Simulation summary

## Sb17S27 in P1, (010) surface
DFT-r2SCAN results
surface energy: 0.15 J/m²

## cubic PdSi in P213, #198, (100) slab
DFT-r2SCAN results
surface energy: 0.44 J/m²

## orthorhombic Ga20ScLa11O48 in F222, #22, (010) slab
DFT-r2SCAN results
surface energy: 1.35 J/m²

## tetragonal Pd7ScSi2 in I4/mmm, #139, (100) slab
DFT-r2SCAN results
surface energy: 1.64 J/m²

## monoclinic SnCaSiO5 in C2/c, #15, (100) slab
DFT-r2SCAN results
surface energy: 0.84 J/m²

## monoclinic AuBi3O6 in P2/m, #10, (111) slab
DFT-r2SCAN results
surface energy: 0.42 J/m²

## pyrite-type ZnSe2 in Pa-3, (210) surface
r2SCAN+rVV10 results
surface energy: 0.45 J/m²

## triclinic OsSn11Ba4O16 in P1, #1, (001) slab
DFT-r2SCAN results
surface energy: 0.33 J/m²

## hexagonal Sn3Zr5O in P63/mcm, #193, (10-12) slab
r2SCAN+rVV10 results
surface energy: 1.66 J/m²

## Na2HgSiTe4 in I-4, (110) surface
r2SCAN+rVV10 results
surface energy: 0.33 J/m²

## antiperovskite AlY3C, (210) slab
r2SCAN+rVV10 results
surface energy: 1.70 J/m²

## orthorhombic InNi2Y in Pmma, #51, (001) slab, spin-paired calculation
DFT-r2SCAN results
surface energy: 0.86 J/m²

## trigonal Zn4MgSe5 in P3m1, #156, (11-20) slab
DFT-r2SCAN results
surface energy: 0.38 J/m²

## tetragonal CuNa2KO2 in I4mm, #107, (110) slab
DFT-r2SCAN results
surface energy: 0.49 J/m²

## trigonal PbAs2O6 in P-31m, #162, (10-12) slab
DFT-r2SCAN results
surface energy: 0.58 J/m²

## orthorhombic IrLa3Ge2 in Pnma, #62, (101) slab
DFT-r2SCAN results
surface energy: 0.71 J/m²